First-principles data

When Pb2Sn2Te3S [P4/mmm] is calculated with SevenNet-0 (machine-learned potential), the formation energy is -0.34 eV per atom.
When HfNb3O8 [#47] is calculated with r2SCAN meta-GGA, the formation energy is -3.03 eV per atom.
We ran MS2 on AlInSSe [#8] (remark: doubtful: it includes the strain energy of another functional's geometry) and found that its formation energy is -0.77 eV per atom.
We ran DFT (PBEsol) on RbZnAuTe2 [Cmme] and found that its formation energy is -0.49 eV per atom.
When Cu6ZnO8 [Fm-3m] is calculated with DFT-LDA (remark: doubtful: it includes the strain energy of another functional's geometry), the formation energy is -0.93 eV per atom.
We ran r2SCAN meta-GGA on NiAg7Al8 [Pm-3m] and found that its formation energy is 0.00 eV per atom.
When C2GaGeV4 [#187] is calculated with r2SCAN meta-GGA, the formation energy is -0.59 eV per atom.
When CuAuSn8 [C222] is calculated with r2SCAN meta-GGA, the formation energy is 0.08 eV per atom.